Calculated properties

In experiments on BaGe4O9 (hexagonal), the density is 5.09 g/cm³. Within DFT-r2SCAN, BaGe4O9 in Pnc2, No. 30 is found to have a density of 5.01 g/cm3, an energy relative to competing phases of 37 meV per atom and a cohesive energy of the solid of 5.14 eV/atom.